Crystal & Case & Functional & Remark & Ground-state C partial charge from intrinsic atomic orbitals [e] \\
\hline
SiO$_{2}$ on the {0001} faces of 4H-SiC (structural model 4) & C atom (bonded to 1 F at 1.39 Å and 3 C at 1.55 to 1.64 Å; bonded to the added F; 1.0 Å into the 4H-SiC from the interface at the Si face (0001) of 4H-SiC) at a regular C-C bond with added 2 F (charge 0; 0.4 Å into the 4H-SiC from the interface at the Si face (0001) of 4H-SiC) in a stack & hybrid DFT (HSE06) & one small model of the interface; a bond of the stack has broken; the named bond stays whole, and another breaks & 0.36 \\